4H-SiC, F atom occupying a C lattice site, 4H polytype, hexagonal (h) C site, charge -1, F relaxed off the site by PBEsol (partly with r2SCAN force constants) + T-matrix (remark: not checked against measurements; the defect's scattering is probably a little low; a weak resonance can come from the cell's size; from a small supercell, whose images affect the defect strongly) => resonant phonon-scattering frequency 4.3 THz
diamond (C), interstitial W atom, neutral by HSE06 (partly with r2SCAN force constants) + T-matrix (remark: not checked against measurements; from a small supercell, whose images affect the defect strongly) => resonant phonon-scattering frequency 5.3 THz
zinc-blende BAs, P atom occupying a B lattice site, neutral by HSE06 (partly with r2SCAN force constants) + T-matrix (remark: not checked against measurements; rough, as its electronic state depends on the k-points; the force constants are rough) => resonant phonon-scattering frequency 2.1 THz